Calculated properties

Formula	Symmetry	Theory	Result
Cs2RbMg3H9	R-3m	r²SCAN+SOC	magnitude of the valence-band spin splitting 0.00 meV; k-linear spin-splitting coefficient of the valence band 0.00 eV Å; spin-orbit-induced spin splitting in the conduction band 0.00 meV; conduction band spin splitting parameter αc 0.00 eV Å
KCrP2O5S2	C2	r²SCAN shifted to the HSE06 gap	n∞ 1.75; clamped-ion dielectric permittivity ε(∞) 3.05; refractive index n (λ = 589 nm) 1.78; optical anisotropy Δn in the long-wavelength limit 0.112; refractive-index anisotropy at 589 nm 0.143; Abbe number Vd 26